Computed values

Crystal & Space group & Case & Method & Density of states within about 0.2 eV of the Fermi energy [states/eV per atom] \\
\hline
orthorhombic nickel silicide (Ni$_2$Si) & Pnma, No. 62 & (010) face, 5.6 Å film & GGA-PBEsol & 0.601 \\
WC-type MoP & - & (11$\bar{2}$0) face, 9.6 Å film & GGA-PBEsol & 0.906 \\